DFT (LDA) gives a sheet of HfS2 (two layers, parallel, S over Hf) an ionization potential of 6.4 eV.